DFT results

monoclinic YAu4Ga [P2/m, #10] | DFT (r2SCAN) | average volume of yttrium atoms by Bader partitioning 14.2 Å^3 | average volume of gold atoms by Bader partitioning 22.4 Å^3 | average volume of gallium atoms by Bader partitioning 13.4 Å^3
rhombohedral Ba2RhAg [R3m, #160] | r2SCAN+rVV10 | average volume of barium atoms by Bader partitioning 47.5 Å^3 | average volume of rhodium atoms by Bader partitioning 30.7 Å^3 | average volume of silver atoms by Bader partitioning 26.4 Å^3
Na2CdPdF6 [P21/c] | DFT (r2SCAN) | average volume of sodium atoms by Bader partitioning 8.5 Å^3 | average volume of cadmium atoms by Bader partitioning 15.0 Å^3 | average volume of palladium atoms by Bader partitioning 19.0 Å^3 | average volume of fluorine atoms by Bader partitioning 15.4 Å^3
tetragonal Ti2MoRu [P4/mmm, #123] | DFT (r2SCAN) | average volume of titanium atoms by Bader partitioning 9.8 Å^3 | average volume of molybdenum atoms by Bader partitioning 20.2 Å^3 | average volume of ruthenium atoms by Bader partitioning 20.4 Å^3
triclinic AgC4NH3I [P-1, #2] | r2SCAN+rVV10 | average volume of silver atoms by Bader partitioning 21.7 Å^3 | average volume of carbon atoms by Bader partitioning 10.0 Å^3 | average volume of nitrogen atoms by Bader partitioning 13.7 Å^3 | average volume of hydrogen atoms by Bader partitioning 6.5 Å^3 | average volume of iodine atoms by Bader partitioning 45.3 Å^3
C15 LuCo2 | DFT (r2SCAN) | average volume of lutetium atoms by Bader partitioning 13.9 Å^3 | average volume of cobalt atoms by Bader partitioning 15.0 Å^3
rhombohedral Na4TlY3O8 [R-3m, #166] | DFT (r2SCAN) | average volume of sodium atoms by Bader partitioning 8.4 Å^3 | average volume of thallium atoms by Bader partitioning 16.5 Å^3 | average volume of yttrium atoms by Bader partitioning 12.4 Å^3 | average volume of oxygen atoms by Bader partitioning 16.5 Å^3
orthorhombic SmIr2B2 [Fddd, #70] | DFT (r2SCAN) | average volume of samarium atoms by Bader partitioning 17.6 Å^3 | average volume of iridium atoms by Bader partitioning 19.7 Å^3 | average volume of boron atoms by Bader partitioning 8.5 Å^3